formula & space group & case & functional & result \\
\hline
MnZn$_{4}$S$_{5}$ & #156 & - & DFT (r2SCAN) & net magnetic moment 0.00 μB per atom \\
HfCu$_{2}$Ba$_{2}$S$_{5}$ & #12 & - & DFT (r2SCAN) & highest polar longitudinal frequency 337 cm-1 \\
NbBiCa$_{2}$O$_{6}$ & #36 & - & DFT (r2SCAN) & electron Frohlich coupling 3.33; electron polaron binding 190 meV; hole Frohlich coupling 7.31; mean longitudinal polar phonon 55 meV \\
NiV$_{2}$O$_{10}$P$_{2}$ & #14 & absolute temperature 300 K & r²SCAN+U & cubic forces at classical thermal displacements percent of harmonic 14; four phonon percent of heat carrying phonons scattering 7; tunnelling percent of conductivity 8 \\
Cd2ZnTe2Se & Cmc21 & - & hybrid DFT (HSE06) & electronic permittivity 6.75; refractive index 2.60; birefringence 0.026; reflectance below the gap 0.197; electronic polarisability 28.3 Å³ per formula unit \\
SnO & #29 & - & r²SCAN+rVV10 and r²SCAN & strongest Raman line 218 cm-1; strongest Raman line percent of area 50; strongest Raman line efficiency 1900 ×10⁻⁹ per cm per sr; total Raman efficiency 3800 ×10⁻⁹ per cm per sr; mean electronic permittivity 6.18 \\
CoGeNa2O4 & #31 & at 300 K & r²SCAN+U & median speed (heat carriers along the best direction) 2.6 km/s; median lifetime (heat carriers along the best direction) 13 ps \\
monoclinic RuMgLaSrO6 & Pc, monoclinic & - & DFT (r2SCAN) & mean on site force constant (Sr) 118 N/m; mean on site force constant (La) 155 N/m; mean on site force constant (Mg) 175 N/m; mean on site force constant (Ru) 591 N/m; mean on site force constant (O) 184 N/m \\
filled skutterudite Fe$_{4}$ThP$_{12}$ & - & - & DFT (r2SCAN) & rms displacement along one axis at 298 K (Th) 0.069 Å; rms displacement along one axis at 298 K (Fe) 0.047 Å; rms displacement along one axis at 298 K (P) 0.058 Å \\
Gd$_{4}$Na$_{5}$Si$_{4}$O$_{16}$F & #82 & absolute temperature 300 K & DFT (r2SCAN) & lattice thermal conductivity (a) 1.2 W/(m K); lattice thermal conductivity (b) 1.2 W/(m K); lattice thermal conductivity (c) 1.6 W/(m K) \\
HgAg$_{2}$SI$_{2}$ & #36 & - & r²SCAN+rVV10 & highest mode slope 1.4 cm-1/GPa; highest mode Gruneisen parameter 0.12; least Gruneisen parameter of modes from 50 cm-1 -0.08; bulk modulus 30 GPa \\
LaCoGe2 & Cmcm & - & DFT (r2SCAN) & mean on site force constant (La) 108 N/m; mean on site force constant (Co) 122 N/m; mean on site force constant (Ge) 112 N/m \\